First-principles data

Sr2AlNbO6 (I4/m), -1.2% uniaxial strain along [110]
functional: r²SCAN
remark: doubtful
E$_{strain}$: 1.428 meV per atom
axial stress under uniaxial loading (tensile positive): -3.289 GPa

rutile stannic oxide, -0.75% biaxial strain in the (100) plane
functional: OFR2
E$_{strain}$: 1.056 meV per atom
mean in-plane stress (negative in compression): -1.894 GPa

Na2LaBiS4 (P2/m), +1% uniaxial strain along [100]
functional: PBEsol
E$_{strain}$: 0.341 meV per atom
axial stress under uniaxial loading (tensile positive): 0.451 GPa

Sr4Ti3O10 (I4/mmm), +0.5% biaxial strain in the (001) plane
functional: rigid-ion Morse (force field)
E$_{strain}$: 0.447 meV per atom
mean in-plane stress (negative in compression): 1.102 GPa

silver(II) sulphate (AgSO$_4$) (P$\bar{1}$), +3% biaxial strain in the (010) plane, other dimensions held
functional: PET-OMAD-S (machine-learned potential)
E$_{strain}$: 4.177 meV per atom
mean in-plane stress (negative in compression): 1.511 GPa

CuAlTe2 (I-42d), -0.8% biaxial strain in the (001) plane
functional: PBEsol
E$_{strain}$: 0.773 meV per atom
mean in-plane stress (negative in compression): -0.582 GPa

MgLaNi2P2 (P-3m1), -1.5% biaxial strain in the (11-20) plane, other dimensions held
functional: MACE-MPA-0 (machine-learned potential)
E$_{strain}$: 5.115 meV per atom
mean in-plane stress (negative in compression): -3.418 GPa

15R-carborundum, +1.6% uniaxial strain along [11-20]
functional: non-SCC DFTB (tight binding)
E$_{strain}$: 3.530 meV per atom
axial stress under uniaxial loading (tensile positive): 6.523 GPa

Rb$_2$PdS$_2$ (Immm), +0.5% uniaxial strain along [100]
functional: r2SCAN+SOC
E$_{strain}$: 0.189 meV per atom
axial stress under uniaxial loading (tensile positive): 0.458 GPa

ordered KCuSe$_{0.25}$S$_{0.75}$ (Imm2), +2.4% biaxial strain in the (010) plane, other dimensions held
functional: N12
E$_{strain}$: 9.870 meV per atom
mean in-plane stress (negative in compression): 3.106 GPa

AcAgOSe (P4/nmm), +1.5% biaxial strain in the (110) plane
functional: PBEsol
E$_{strain}$: 3.407 meV per atom
mean in-plane stress (negative in compression): 1.744 GPa

Zr2N2Te (P63/mmc), -1% biaxial strain in the (0001) plane
functional: PET-MAD-S 1.6 (machine-learned potential)
E$_{strain}$: 3.045 meV per atom
mean in-plane stress (negative in compression): -2.963 GPa

Sc$_2$O$_2$Se (P$\bar{3}$m1), -3% uniaxial strain along [0001]
functional: MS-PBEl
E$_{strain}$: 8.254 meV per atom
axial stress under uniaxial loading (tensile positive): -5.753 GPa

magnesium dioxide (MgO$_2$) (Pa$\bar{3}$), -3% uniaxial strain along [001]
functional: AM05
E$_{strain}$: 6.436 meV per atom
axial stress under uniaxial loading (tensile positive): -7.034 GPa

Sn4SiGe3 (Pmm2), +2.25% shear strain between [001] and [100]
functional: HSEsol
E$_{strain}$: 1.915 meV per atom
shearing stress: 0.993 GPa

Cr$_3$N (P6$_3$22), -4.5% biaxial strain in the (0001) plane
functional: PET-OMat-S (machine-learned potential)
E$_{strain}$: 54.55 meV per atom
mean in-plane stress (negative in compression): -20.25 GPa